Calculated properties

crystal & space group & theory & result \\
\hline
InAl2 & I4/mmm & PBEsol & crystallographic density Dx 4.811 g cm⁻³; mean nearest-neighbor separation 2.881 Å; lattice parameter a 2.992 Å; lattice constant c 13.02 Å; mean Al-site bond distance (CN = 12) 2.985 Å \\
Al5 Cu2 Ta1 & #139 & r2SCAN & crystallographic density Dx 6.396 g cm⁻³; mean nearest-neighbor separation 2.598 Å; lattice parameter a 3.885 Å; lattice constant c 15.24 Å; mean Cu-site bond distance (CN = 12) 2.644 Å \\
RbNaTa2O6 & Amm2 & PBEsol & crystallographic density Dx 7.415 g cm⁻³; lattice parameter a 7.970 Å; lattice constant b 5.641 Å; lattice constant c 5.641 Å; mean Rb-site bond distance (CN = 12) 2.853 Å \\
Hf4 Ir1 & #72 & PBEsol & crystallographic density Dx 14.58 g cm⁻³; mean nearest-neighbor separation 2.751 Å; lattice parameter a 5.930 Å; lattice constant b 12.98 Å; lattice constant c 5.366 Å; mean Ir-site bond distance (CN = 10) 2.751 Å \\
Hg1 Mn1 S1 Se1 & #8 & HSE06 & crystallographic density Dx 5.864 g cm⁻³; mean nearest-neighbor separation 2.524 Å; lattice parameter a 15.41 Å; lattice constant b 4.206 Å; lattice constant c 7.225 Å; lattice angle β of the conventional cell 117.6 ° \\
Be3 S3 Se1 Sn1 & #25 & r2SCAN & crystallographic density Dx 3.577 g cm⁻³; mean nearest-neighbor separation 2.229 Å; lattice parameter a 3.604 Å; lattice constant b 3.607 Å; lattice constant c 11.46 Å; mean Sn-site bond distance (CN = 4) 2.775 Å \\
YTeS & Cm & HSE06 & crystallographic density Dx 4.771 g cm⁻³; mean nearest-neighbor separation 2.665 Å; lattice parameter a 10.20 Å; lattice constant b 4.705 Å; lattice constant c 7.217 Å; lattice angle β of the conventional cell 92.31 ° \\
Ge2 N8 Si3 Zr1 & #9 & r2SCAN & crystallographic density Dx 4.231 g cm⁻³; mean nearest-neighbor separation 1.771 Å; lattice parameter a 8.055 Å; lattice constant b 14.23 Å; lattice constant c 5.930 Å; lattice angle β of the conventional cell 91.45 ° \\